Calculated properties

- amorphous InGaZnO4 of low density (4.75 g/cm³), 24 Ga atoms, defect-free, quenched sample 6: LAK on r2SCAN geometries (remark: such values missed their lab check; a learned potential made the glass) average magnitude of the ⁷¹Ga quadrupole coupling constant C_Q over all Ga atoms 17.7 MHz, mean absolute ⁷¹Ga C_Q of the 22 GaO4 sites 18.0 MHz
- a-SiO2 slab with 4.1 surface OH per nm², tetrakis(dimethylamido)hafnium adsorbed on a full inhibitor layer of HCOOH (bound by HCOOH + OH* → CHO2* + H2O; 4.1 per nm²), 1.45 nm² surface unit cell, gas-phase pressure of 10 Pa: transition-state theory on ωB97M-V//r2SCAN+rVV10 (remark: not checked against measurements; one patch of a glass that a learned potential made; the slab has a lower form; with estimated vibrations) log10 of the fractional coverage of physisorbed or chemisorbed intact molecules in equilibrium with the gas at 250 °C, not counting reactions -9.7
- NH3* → NH2* + H* on Ru(0001) precovered with 2.0 CH2CHCHCH2/nm², lateral cell area: 1.02 nm²: harmonic transition-state theory on r2SCAN+rVV10//rev-vdW-DF2 (remark: the same calculation in rev-vdW-DF2 missed its lab check on clean surfaces' barriers; any barrier to entering the layer is left out) log10(s_r) at 300 °C, with s_r the reactive sticking coefficient without blocking by the layer -3.4